Simulation summary

1. amorphous Sn43Ga32Zn18Ge7 oxide: r²SCAN with HSE06's shift (remark: a learned potential made the glass) optical constant n at 633 nm 2.006
2. amorphous Sn36In35Zn29 oxide: r²SCAN with HSE06's shift (remark: a learned potential made the glass) optical constant n at 633 nm 2.126
3. a-H40Si60 (ρ = 1.896 g/cm³): r²SCAN with HSE06's shift (remark: a learned potential made the glass; this method failed a lab check: refractive index) optical constant n at 633 nm 3.186
4. a-(SnO2)0.574(SiO2)0.205(MgO)0.195(Ga2O3)0.026: r²SCAN with HSE06's shift (remark: a learned potential made the glass) optical constant n at 633 nm 1.897
5. a-(In2O3)0.388(SnO2)0.45(Al2O3)0.163: r²SCAN with HSE06's shift (remark: a learned potential made the glass) optical constant n at 633 nm 2.019
6. a-N49Si35C16 (ρ = 2.818 g/cm³): r²SCAN with HSE06's shift (remark: a learned potential made the glass; this method failed a lab check: refractive index) optical constant n at 633 nm 2.244
7. amorphous Sn64Zn24Al12 oxide: r²SCAN with HSE06's shift (remark: a learned potential made the glass) optical constant n at 633 nm 2.006
8. a-(SiO2)0.919(La2O3)0.081: r²SCAN with HSE06's shift (remark: a learned potential made the glass) optical constant n at 633 nm 1.564